{"compound": "AsH3 adsorbed at the bare (-111) face of monoclinic ZrO2", "system": "molecularly adsorbed at 0.75 per nm²", "method": "r2SCAN+rVV10", "remark": "not checked against measurements", "adsorption energy (negative if bound) [eV]": -0.59}
{"compound": "interfacial Ti at coincident Ru(0001)/TaN(0001) (WC type, Ta-terminated)", "system": "solute coverage 1 atom per 1.01 nm², 16:13 coincidence cell, 13.9° rotation, TaN strained 2.2% and 2.2%", "method": "r²SCAN", "remark": "this method missed its lab check; an idealized interface, with no sites tried inside the TaN; the host has moments that may be an artifact; the conductor would break within itself first", "Rice-Wang change in the work of separation per solute atom (negative if embrittling) (solute on the Ru fracture surface) [eV]": -0.39, "change in the work of separation per area (solute on the Ru fracture surface) [J/m²]": -0.06}
{"compound": "Sc3MgRu2", "space_group": "P4/mmm", "system": "(101) top surface, current along [010], single crystal with fully diffuse surfaces", "method": "r2SCAN + a Boltzmann size-effect model", "remark": "not checked against measurements; its bulk resistivity comes from a calculation that missed its lab check", "square-wire resistivity at 295 K (5 nm wide) [μΩ cm]": 28.6, "square-wire resistivity at 295 K (10 nm wide) [μΩ cm]": 20.8, "square-wire resistivity at 295 K (20 nm wide) [μΩ cm]": 16.7}
{"compound": "non-crystalline Al2O3 with 7.2 surface OH groups per square nanometer", "system": "inhibitor layer of methoxytrimethylsilane (bound by SiMe3(OMe) + H* → SiC3H9* + CH4O), cell footprint 1.11 nm²", "method": "optB88-vdW//r2SCAN+rVV10", "remark": "r2SCAN+rVV10 missed its lab check on layers' densities and losses; one patch of a glass that a learned potential made; sensitive to the site; the slab has a lower form; this layer may not form", "saturation coverage (until sites run out or further molecules gain over 0.5 eV less than the first) [molecules per nm²]": 2.7}
{"compound": "the gas-phase reaction SiEt2 → SiEt + Et", "method": "PBE0-D3(BJ)", "Si-C distance to the leaving ligand in the reactant [Å]": 1.899, "total Wiberg-Mayer bond order to the leaving ligand": 0.96, "relaxed force constant of the bond that breaks [N/m]": 236, "Bader charge on the leaving ligand in the reactant [e]": -0.71, "electronic dissociation energy to unrelaxed fragments [kJ/mol]": 331}
{"compound": "gas-phase reaction GaCl3(SMe2) → GaCl3 + Me2S", "method": "PBE0-D3(BJ)", "Ga-S distance to the leaving ligand in the reactant [Å]": 2.408, "total Wiberg-Mayer bond order to the leaving ligand": 0.54, "relaxed force constant of the bond that breaks [N/m]": 90, "Bader charge on the leaving ligand in the reactant [e]": 0.21, "electronic dissociation energy to unrelaxed fragments [kJ/mol]": 155}
{"compound": "clean Cu(110) surface", "system": "etch step CCl4(g) → CCl2 (on 2 Cu) + 2 Cl (each on 2 Cu), where the CCl2 is held only through its Cl, with no bond from its C to the surface (CCl4 breaking its C-Cl bond), simulation cell with a 1.08 nm² cross-section parallel to the surface", "method": "r2SCAN+rVV10", "remark": "a far lower form of the product probably exists; a structure isn't fully relaxed", "zero-point correction to the reaction energy (from the separated reactants to the product) [eV]": -0.06}
{"compound": "Ga in place of one Mo atom 2.5 Å below the Mo(111) surface", "method": "rev-vdW-DF2", "remark": "this method missed its lab check on pure metals", "substitution energy (Ga taken from gaseous GaH3 minus 3/2 H2, Mo returned to solid Mo) [eV]": -1.09, "segregation energy (from the like site 5.2 Å deep, negative if this site is favored) [eV]": 0.06}
{"compound": "gas-phase DEA channel As(NH2) + e⁻ → As⁻ + NH2", "method": "r2SCAN-D4//ωB97X-D3(BJ)", "remark": "not checked against measurements; a ground state's spin is unsure", "thermochemical threshold energy at 0 K [eV]": 1.75}
{"compound": "amorphous In-Ga-Zn oxide (In:Ga:Zn = 4:2:3)", "system": "Zn atom (neighbours O at 1.96, 2.01, 2.09, 2.12 and 2.16 Å; nearest metal Zn at 2.92 Å), defect-free, quenched sample 4", "method": "r2SCAN ΔSCF", "remark": "not checked against measurements; a learned potential made the glass", "core-level Zn 2p binding-energy shift (relative to its element's mean in the defect-free film) [eV]": -0.21}
{"compound": "Sr and Hf co-doped wurtzite GaN (4.17% and 4.17% of cation sites, respectively)", "system": "zero stress, one Ga44Sr2Hf2N48 special quasirandom structure (SQS)", "method": "LDA", "remark": "not checked against measurements", "longitudinal sound speed along c at open circuit [km/s]": 7.39}
{"compound": "H atom transfer from adsorbed C2H5 to the Al-terminated θ-CuAl2(001) surface, leaving CH3CH*", "method": "optB88-vdW//rev-vdW-DF2", "remark": "not checked against measurements", "reaction energy (each species adsorbed separately) [eV]": 0.05}